DFT results

According to r²SCAN, the B–vacancy complex (B_N–V_N) in h-BN (at the experimental lattice parameters, charge state +1) (remark: such values missed their lab check, which had only other elements) has an initial-state ΔBE(B 1s) vs. defect-free crystal (single atom at r = 3.2 Å from defect center) of 1.09 eV, an initial-state ΔBE(B 1s) vs. defect-free crystal (single atom at r = 3.9 Å from defect center) of 1.29 eV and an initial-state ΔBE(B 1s) vs. defect-free crystal (single atom at r = 4.4 Å from defect center) of 1.34 eV.